{"compound": "Ga6P3As2Sb", "space_group": "Pm, monoclinic", "system": "V_Ga[0] (site 1 of 6), vs. pure elements, 24 atoms/cell", "method": "DFT (PBEsol)", "remark": "doubtful", "defect formation energy [eV]": 3.48}